Simulation summary

We ran LDA on a 2D slab of orthorhombic PbO (2 layers) and found that its calculated band gap is 2.30 eV. In experiments on bulk PbO (massicot, Pbcm), the band gap is 2.8 eV.
When the (1 1 0) facet of zinc-blende CdS (No. 216) (12.4 Å film) is calculated with r2SCAN, the electron affinity is 4.26 eV. Experiment gives CdS (P63mc) an electron affinity of 4.5 eV.